Simulation summary

TiN, neutral titanium vacancy, in the titanium-rich limit, using a cell of 32 atoms
functional: GGA-PBEsol
energy of formation: 3.93 eV

GeSi4C (P3m1), neutral Ge vacancy, 24-atom cell, from the pure elements
functional: r²SCAN
energy of formation: 2.49 eV